Computed values

crystal  case  theory  remark  nuclear quadrupole interaction constant C_Q(¹¹⁵In) [MHz]
am-InGaZnO4  In atom (bonded to 6 O; 3.63 Å from the defect) at an O vacancy (charge 0; the missing O was bonded to 3 In and 1 Zn; nearest metals In at 1.3 Å, In at 2.1 Å, Zn at 2.2 Å, In at 2.9 Å and Ga at 3.0 Å)  LAK on r2SCAN geometries  such values missed their lab check, which had only other elements; a learned potential made the glass  158